CoNi₂Si₆ (No. 164) / PBEsol+DMFT / largest persistent d-electron local moment in the paramagnet 0.032 Bohr magnetons / max. instantaneous d moment 1.272 Bohr magnetons / mass enhancement factor 1.057